tetragonal Mn3FeIr12 (space group P4/mmm)
functional: r2SCAN + spin-orbit coupling
magnetocrystalline anisotropy constant: -4.43 MJ/m³
MCA energy: -1.5 meV per magnetic atom

tetragonal ScCoGe (space group P4/nmm)
functional: r2SCAN + spin-orbit coupling
magnetocrystalline anisotropy constant: 0.11 MJ/m³
MCA energy: 0.034 meV per magnetic atom

cubic Nb2CrFe (space group Fm-3m)
functional: r2SCAN + spin-orbit coupling
magnetocrystalline anisotropy constant: 0.050 MJ/m³
MCA energy: 0.018 meV per magnetic atom

BaCrS3 (space group P63/mmc)
functional: r2SCAN + spin-orbit coupling
magnetocrystalline anisotropy constant: 0.15 MJ/m³
MCA energy: 0.10 meV per magnetic atom